Computed values

GaAl2P2Sb in I-4m2
functional: PBEsol
remark: without LO-TO splitting
highest zone-center phonon: 412 cm⁻¹

SiTe2 in Ibam
functional: r²SCAN+D3(BJ)
highest zone-centre vibration of the computed cell: 413.4 cm⁻¹

Be2Zn2SeTe3 in Cm
functional: r²SCAN+D4
remark: doubtful: it includes the strain energy of another functional's geometry
formation energy: -0.58 eV per atom

Hg3Zn5S8 in P3m1
functional: PET-OMat-S (machine-learned potential)
remark: without LO-TO splitting
highest zone-center phonon: 320 cm⁻¹

SrGa4O7 in C2/c, under uniaxial strain of +1.6% in the [001] direction, other dimensions fixed
functional: N12-SX
theoretical smallest direct gap: 4.577 eV

ZrSnPt3Se10 in P3m1
functional: HSE06+D3(BJ)
formation energy: -0.68 eV per atom

WC-type molybdenum phosphide, (11-20)-plane biaxial strain: +3%
functional: HSE06
lowest optical phonon at the zone centre (negative if imaginary): 381.2 cm⁻¹

BaAsH in P21/m
functional: HSE06
formation energy: -0.85 eV per atom